Crystal  System  Theory  Spin moment inside the atomic spheres of the germanium at 13.09 fs [μB]  Spin moment inside the atomic spheres of the germanium at 24.03 fs [μB]  Spin moment inside the atomic spheres of the germanium at 39.16 fs [μB]  Spin moment inside the atomic spheres of the germanium at 57.35 fs [μB]  Spin moment inside the atomic spheres of the germanium at 74.98 fs [μB]  Spin moment inside the atomic spheres of the germanium at 98.53 fs [μB]
clean Si0.5Ge0.5(100) p(2x2) slab with tilted dimers  recoil ejection of Ge from the surface, kick along the outward normal to the Ge atom, which has 1 Ge-Ge and 2 Ge-Si bonds to the surface and lies 0.01 Å below the highest atom, 1.22 nm² cell at 0 K, one trajectory after a recoil of 7.778 eV  r2SCAN molecular dynamics  0.00  0.00  0.27  0.47  0.54  0.61